We ran PBEsol on a (10-10)-oriented RhAl6Ge2 surface (P-62m) (film thickness 17.5 Å) and found that its DOS near E_F (about ±0.2 eV) is 0.296 states/eV per atom.
When a (010)-oriented FeCoPt2 surface (Cm) (film thickness 5.4 Å) is calculated with vdW-DF-cx, the DOS near E_F (about ±0.2 eV) is 1.022 states/eV per atom, the spin polarization around the Fermi energy is -66.26 % and the maximum local spin moment is 3.154 μ_B.
When the (11-20) surface of HfZrTi2N4 (R-3m) (7.8 Å film) is calculated with HSE06, the DOS near E_F (about ±0.2 eV) is 0.302 states/eV per atom.
When a (100)-oriented Y2Sb surface (I4/mmm) (film thickness 4.4 Å) is calculated with r2SCAN, the DOS near E_F (about ±0.2 eV) is 1.513 states/eV per atom.
When a (010)-oriented Au5Ag4In2 surface (Pbam) (film thickness 9.3 Å) is calculated with PBEsol (remark: doubtful), the DOS near E_F (about ±0.2 eV) is 0.279 states/eV per atom.
When a sheet of GeBiGaTe4 (C2/m) (1-layer) is calculated with vdW-DF2, the DOS near E_F (about ±0.2 eV) is 0.413 states/eV per atom.
We ran BLYP on a (11-20)-oriented HfZrN surface (P3m1) (film thickness 14.5 Å) and found that its DOS near E_F (about ±0.2 eV) is 0.817 states/eV per atom.
We ran r²SCAN+SOC on a (010)-oriented Ca3Sc2HfAs6 surface (C2/m) (film thickness 17.7 Å) and found that its DOS near E_F (about ±0.2 eV) is 0.219 states/eV per atom.
We ran N12 on a (110)-oriented Co3PtNi2 surface (C2/m) (film thickness 9.7 Å) and found that its DOS near E_F (about ±0.2 eV) is 1.445 states/eV per atom, its spin polarization around the Fermi energy is -76.46 % and its maximum local spin moment is 1.846 μ_B.
When the (10-10) surface of TaWCo4 (P63mc) (4.0 Å film) is calculated with PBEsol, the DOS near E_F (about ±0.2 eV) is 1.249 states/eV per atom, the spin polarization around the Fermi energy is -7.84 % and the maximum local spin moment is 0.915 μ_B.
When the (111) surface of IrRh3 (Pm-3m) (8.8 Å film) is calculated with PBEsol (remark: doubtful), the DOS near E_F (about ±0.2 eV) is 1.361 states/eV per atom.
When a (100)-oriented V7Sn surface (I4/mmm) (film thickness 10.6 Å) is calculated with LDA, the DOS near E_F (about ±0.2 eV) is 1.400 states/eV per atom.